DFT results

compound & symmetry & case & method & remark & result \\
\hline
V$_{3}$Mo$_{3}$B$_{4}$ & C2 & Cr dopant on a vanadium site (Cr$_{V}$) (6-fold site), substituted fraction x = 1/9 & rMS-RPBEl & doubtful: it includes the strain energy of another functional's geometry & substitution energy 1.12 eV \\
Co$_{5}$Pt$_{4}$ & I4/mmm & (110) facet, 11.1 Å thin film & HSE & doubtful: it includes the strain energy of another functional's geometry & surface energy 1.07 J/m² \\
Al$_{3}$BAs$_{2}$P$_{2}$ & Cm & - & GAM & - & longitudinal speed of sound in a polycrystal 7.067 km/s; transverse speed of sound in a polycrystal 4.259 km/s; elastic Debye temperature 520.6 K \\
CaTiN$_{2}$ & Pmmn & (100) facet, 5.4 Å thin film & HSE & - & electron affinity 1.60 eV \\
Sc2CuGa2 & P4/mbm & (100) surface, 9.7 Å film & GGA-PBEsol & - & density of states within about 0.2 eV of the Fermi level 0.833 states/eV per atom \\
Ge$_{4}$Zn$_{2}$O$_{4}$Br$_{3}$Cl & P1 & - & r2SCAN+rVV10 & - & mean distance from Br to its 2 nearest neighbours 2.594 Å \\
MnS & Cmc2$_{1}$ & Cl dopant on a S site (Cl$_{S}$), substituted fraction x = 1/16 & optPBE-vdW & doubtful & net spin moment of the cell 0.176 μB; largest spin moment on one atom 3.918 μB \\
LaBiO2Se & P21/m & - & HSEsol+SOC & - & calculated band gap 2.63 eV \\